Calculated properties

Task: estimate the r2SCAN+rVV10 result for Sc<sub>5</sub>Sb<sub>4</sub>Se (space group No. 71).
Answer: density 5.43 g/cm³, energy above the convex hull of competing phases 9 meV/atom, cohesive energy per atom 4.77 eV/atom and density of states at the Fermi energy 0.26 per eV per atom

Task: estimate the PBEsol result for InCu<sub>2</sub>Er (space group No. 225).
Answer: density 9.96 g/cm³, energy above the convex hull of competing phases 30 meV/atom and density of states at the Fermi energy 0.34 per eV per atom